Calculated properties

Compound, Symmetry, Functional, Formation energy per atom [eV per atom]
SnLa4Se3, "I4/mmm, no. 139", PET-OMat-S (machine-learned potential), -1.70